{"formula": "NH2/H-terminated Si(100)-(2×1) (one of each per dimer, all NH2 on one side of the row)", "case": "etch step (*Si)2(*SiH)Si(NH2) + HF(g) + HF(g) → (*Si)(*SiH)SiF(NH2) + *SiH + HF(g) (HF breaking the Si-Si back bond, with a second HF as the proton's relay), 1.18 nm² surface cell", "xc": "rev-vdW-DF2//r2SCAN+rVV10", "remark": "r2SCAN+rVV10 missed its lab check on barriers; a higher saddle may lie on the way; a lower path may exist; the relay never takes the proton", "barrier height ΔE‡ above the adsorbed pre-reaction complex [eV]": 2.05, "transition state energy ETS referenced to the free reactants [eV]": 0.42, "reverse activation energy from an intermediate [eV]": 1.46}
{"formula": "α-cristobalite SiO2(101) with 4.9 single silanols per nm²", "case": "reaction O-H* + CoCl2(tmeda) → O-CoCl(tmeda)* + HCl (first ligand exchange; tmeda = tetramethylethylenediamine), 1.63 nm² cell", "xc": "RPBE//r2SCAN+rVV10", "remark": "r2SCAN+rVV10 missed its lab check on barriers; the saddle may be that of another motion", "ΔE‡ (from the adsorbed state) [eV]": 1.15, "relative energy of the transition state (zero = separated reactants) [eV]": 1.18, "Ea,rev (from adsorbed products) [eV]": 0.10, "overall reaction barrier, maximum energy rise from any state to a subsequent state, including product desorption [eV]": 1.18}
{"formula": "hydroxylated m-HfO2(-111) with 2.3 terminal and 2.3 bridging OH per nm²", "case": "reaction O-H* + O-Mg(C5H5)* → (O)2Mg* + CpH (later ligand exchange; following O-H* + MgCp2 → O-Mg(C5H5)* + CpH; the grafted Mg is bonded to two O and one OH of the surface), 1.31 nm² supercell", "xc": "r2SCAN+rVV10", "remark": "this method missed its lab check on barriers", "energy barrier [eV]": 1.25, "activation barrier for the reverse reaction, starting from the adsorbed products [eV]": 0.01, "effective barrier with desorption included (largest climb from any state to a later one along the reaction path) [eV]": 2.54}
{"formula": "Ge(110), with one H on each top Ge atom", "case": "etch step (*Ge)(*GeH)2Ge(NH2) + H2O(g) → (*Ge)(*GeH)Ge(NH2)(OH) + *GeH2 (H2O breaking the Ge-Ge chain bond), 1.36 nm² cell", "xc": "rev-vdW-DF2//r2SCAN+rVV10", "remark": "r2SCAN+rVV10 missed its lab check on barriers", "barrier height ΔE‡ above the adsorbed pre-reaction complex [eV]": 2.20, "transition state energy ETS referenced to the free reactants [eV]": 1.85, "ΔE‡_rev [eV]": 0.81}